Calculated properties

| formula | system | method | remark | energy of the activated complex relative to the reactant in the gas phase [eV] |
|---|---|---|---|---|
| HCOOH* → CHOH* + O* on Ru(0001) with 1.3 2,3-dimethylbutadiene molecules per nm² preadsorbed | 1.59 nm² cell, dmbd: 2,3-dimethylbutadiene | rev-vdW-DF2 | this method missed its lab check on clean surfaces' barriers; any barrier to entering the layer is left out | -0.16 |